Computed values

Task: estimate the SevenNet-l3i5 (machine-learned potential) result for substitutional Re on the Zn site (Re_Zn) in chalcopyrite-type zinc tin antimonide (1 out of 8).
Answer: substitution energy E_sub 2.61 eV